[HSE06-D3(BJ)//r²SCAN+rVV10] amorphous Al2O3 with 7.2 F/nm², reaction Al(OCH3)3* → Al vacancy + Al(OCH3)3(g) at a top Al atom (originally bonded to 2 O and 2 F), 1.11 nm² cell (remark: not checked against measurements; a state may be metastable; one patch of a glass that a learned potential made; the surface is metastable, as it has a lower form): E_des(etch product) = 3.31 eV
[rev-vdW-DF2//r²SCAN+rVV10] m-ZrO2(-111) fluorinated to 18.0 F per nm², reaction Zr(C2H5)3* + F* → Zr vacancy + ZrF(C2H5)3(g) at a top Zr atom (originally bonded to already come out onto the surface, 6.4 Å from its site, and has 6 F), in a rebuilt form of the surface, 1.33 nm² cell (remark: not checked against measurements; includes a rearrangement of the surface; the surface has many rebuilt forms, and lower ones may exist; the surface is metastable, as it has a lower form): E_des(etch product) = 1.80 eV
[rev-vdW-DF2//r²SCAN+rVV10] CoCl2(10-14) + 1 CoCl2 unit, reaction Co(acac)* + Cl* → CoCl(acac)(g) at the added Co atom (originally bonded to 4 Cl), 1.49 nm² cell (remark: not checked against measurements): E_des(etch product) = 1.50 eV
[rev-vdW-DF2//r²SCAN+rVV10] (01-12) face of α-AlF3 after addition of one AlF3 formula unit, reaction Al(acac)2* + F* → AlF(acac)2(g) at the added Al atom (originally bonded to 5 F), 1.92 nm² cell (remark: not checked against measurements; a state may be metastable): E_des(etch product) = 3.20 eV
[r²SCAN+rVV10] (100) facet of HfF4, reaction Hf(CF3COO)* + 3 F* → Hf vacancy + HfF3(CF3COO)(g) at a top Hf atom (originally bonded to 6 F), 1.52 nm² cell (remark: not checked against measurements): E_des(etch product) = 4.04 eV
[RPBE//r²SCAN+rVV10] (10-14) facet of MgCl2, reaction Mg(NH3)* + 2 Cl* → Mg vacancy + MgCl2(NH3)(g) at a top Mg atom (originally bonded to 5 Cl), 1.56 nm² cell (remark: not checked against measurements): E_des(etch product) = 1.66 eV
[r²SCAN+rVV10] (01-12) facet of InF3, reaction In(acac)3* → In vacancy + In(acac)3(g) at a top In atom (originally bonded to 6 F), 1.17 nm² cell (remark: not checked against measurements; a state may be metastable; crowded by its periodic images): E_des(etch product) = 2.86 eV
[HSE06-D3(BJ)//r²SCAN+rVV10] (10-14) facet of FeCl2, reaction Fe(acac)* + Cl* → Fe vacancy + FeCl(acac)(g) at a top Fe atom (originally bonded to 5 Cl), 1.50 nm² cell (remark: not checked against measurements; includes a rearrangement of the surface; the vacancy's form may be peculiar to r2SCAN+rVV10): E_des(etch product) = 3.11 eV